DFT results

AlB2N3 [#8], 10 GPa
functional: HSE06+BSE
binding energy of the lowest direct exciton: 0.351 eV
energy of the lowest bright exciton: 4.186 eV
refractive index at 589 nm with excitons: 2.310

GaIn2P3 [#119], biaxially strained by -2.25% in the (001) plane
functional: PET-OMAD-S (machine-learned potential)
volume: 23.1 Å³/atom

stannite-type Cu2HgSnTe4, biaxially strained by +2.25% in the (001) plane
functional: r2SCAN meta-GGA
volume: 30.8 Å³/atom

LaNiAs [P63/mmc]
functional: PBEsol+U
density of states within about 0.2 eV of the Fermi level: 0.429 states/eV per atom

Au2InPd2 [#12]
functional: SevenNet-l3i5 (machine-learned potential)
bulk modulus: 126 GPa

CuHfPdPt [#119], biaxially strained by +1.6% in the (001) plane
functional: r2SCAN meta-GGA
density of states within about 0.2 eV of the Fermi level: 0.361 states/eV per atom
mean Fermi velocity: 5.700 10⁵ m/s
mean in-plane stress, positive in tension: 3.638 GPa

Al3As2N [#119]
functional: GLLB-SC
calculated smallest direct gap: 1.134 eV

BGa2P3 [#156]
functional: GGA-PBEsol
hole mass (harmonic mean over directions): 0.240 m_e
shear modulus (Hill average): 65.54 GPa
Young's modulus (Hill average): 161.5 GPa
elastic constant C11: 183.3 GPa
elastic constant C12: 54.03 GPa

Fe3Si2W [#123], +0.75% strain applied along the [100] axis
functional: r2SCAN meta-GGA
lowest optical phonon at the zone centre (negative if imaginary): 129.8 cm⁻¹

CNNbZr2 [#5]
functional: HSE12s
density of states within about 0.2 eV of the Fermi level: 0.280 states/eV per atom

CrRuTa2 [#225]
functional: r2SCAN meta-GGA
lattice constant a: 6.237 Å
density: 14.10 g/cm³
mean distance to the nearest neighbour: 2.700 Å

Pt3Zn [#187]
functional: r2SCAN meta-GGA
density: 18.20 g/cm³
mean distance to the nearest neighbour: 2.650 Å
lattice constant a: 2.772 Å
lattice constant c: 8.918 Å
mean distance from the Zn site to its 12 nearest neighbours: 2.691 Å

Ba2CdO6W [#87]
functional: MS-PBEl
volume: 15.0 Å³/atom

Cu2LaPt3 [#65]
functional: MACE-MPA-0 (machine-learned potential)
bulk modulus: 146 GPa

MnPb2 [#140], lattice fixed to that of MnSn2
functional: DFT-LDA
net moment: 0.90 μB/atom

Cd7S2Se2Te3 [#160]
functional: GGA-PBEsol
remark: doubtful: the gap is so narrow that the bands may be crossed or inverted
calculated smallest direct gap: 0.031 eV

orthorhombic perovskite strontium zirconate [#62], biaxially strained by +1% in the (001) plane
functional: GGA-PBEsol
remark: without LO-TO splitting
top optical phonon: 764 cm-1

AgBa2Cd2CuS5 [#8]
functional: HSE06 hybrid DFT
remark: without LO-TO splitting
top optical phonon: 303 cm-1

CrB-type VB [Cmcm], +1.2% biaxial strain in the (100) plane
functional: r2SCAN meta-GGA
remark: without LO-TO splitting
top optical phonon: 759 cm-1

wurtzite InP [P63mc], -2.4% uniaxial strain along [11-20]
functional: DFT-LDA
energy relative to the unstrained cell: 4.359 meV/atom
uniaxial stress, positive in tension: -2.337 GPa

CaYC4 [Cmmm], +3% uniaxial strain along [001]
functional: r2SCAN meta-GGA
longest distance from Y to its first shell of neighbours: 2.792 Å
mean transverse strain: -0.355 %

Al2Ru3Si [#123]
functional: SevenNet-0 (machine-learned potential)
volume: 13.2 Å³/atom

TiIrGeSi [P4mm]
functional: GGA-PBEsol
remark: without LO-TO splitting
top optical phonon: 371 cm-1

wurtzite gallium arsenide, biaxially strained by -1.5% in the (11-20) plane
functional: DFT-LDA
energy relative to the unstrained cell: 5.147 meV/atom
mean in-plane stress, positive in tension: -2.449 GPa

Cs2Y2S3Te [P3m1]
functional: MACE-MPA-0 (machine-learned potential)
lowest optical phonon at the zone centre (negative if imaginary): 36.95 cm⁻¹

MoTaW4 [#65]
functional: r2SCAN meta-GGA
remark: without LO-TO splitting
top optical phonon: 247 cm-1

Cd5Mg3S5Te3 [#156]
functional: WC
remark: doubtful: it includes the strain energy of another functional's geometry
energy of formation: -0.75 eV/atom

Cd2Hg2Se5Zn [#44]
functional: LAK
remark: doubtful: it includes the strain energy of another functional's geometry
energy of formation: -0.51 eV/atom

K4OBrI [I4mm]
functional: r2SCAN meta-GGA
mean electron mass: 0.39 m_e

F6NaRb2Tl [#148], biaxially strained by -2.25% in the (0001) plane
functional: r2SCAN meta-GGA
lowest optical phonon at the zone centre (negative if imaginary): -42.92 cm⁻¹
mean electronic relative permittivity: 2.210
long-wavelength refractive index (mean over directions): 1.487
birefringence (extraordinary less ordinary index): 0.003

AgMnO2 [C2/m], -1% biaxial strain in the (100) plane
functional: GGA-PBEsol
remark: not the ground state
volume: 12.1 Å³/atom

Cs2TlCl3 [Immm], -0.75% biaxial strain in the (001) plane
functional: HSE06 hybrid DFT
lattice constant a: 4.799 Å
lattice constant b: 6.837 Å
lattice constant c: 14.66 Å
density: 3.981 g/cm³
mean distance to the nearest neighbour: 3.359 Å
shortest distance from Cs to its first shell of neighbours: 3.424 Å